Fe₃PtSb₈ (P2/m)
functional: r2SCAN meta-GGA
modulus of rigidity: 48 GPa
E: 120 GPa

MnGa₂O₄ (Fd3̄m)
functional: r2SCAN+U
modulus of rigidity: 70 GPa
E: 185 GPa

Al₇C₃N₃ (P6₃mc)
functional: r2SCAN meta-GGA
modulus of rigidity: 114 GPa
E: 282 GPa

TbMgGa3 (I-4m2)
functional: r2SCAN meta-GGA
modulus of rigidity: 31 GPa
E: 81 GPa